First-principles data

According to HSE06 on r2SCAN geometries, an In atom (neighbours O at 2.05, 2.06, 2.12, 2.16 and 2.20 Å; nearest metal Zn at 3.10 Å; 5.12 Å from the defect) at an O vacancy (charge +1; the missing O was bonded to 1 Ga and 2 Zn; nearest metals Ga at 1.5 Å, Zn at 1.8 Å, Zn at 2.1 Å, Zn at 3.4 Å and Ga at 3.6 Å) in low-density a-InGaZnO₄ model with ρ = 5.24 g·cm⁻³ (remark: not checked against measurements; a learned potential made the glass; this method's Ga and In couplings were 30 to 70% too small in two measured radicals; the isotropic part lacks core polarization; this form is never the stable one in HSE06) has a ¹¹⁵In isotropic hyperfine coupling constant of 80.0 MHz, a ¹¹⁵In HFCC (smallest-magnitude principal component) of 77.0 MHz, an intermediate-magnitude principal value of the ¹¹⁵In hyperfine tensor of 78.0 MHz and a principal hyperfine parameter Aii of ¹¹⁵In (largest in magnitude) of 85.0 MHz.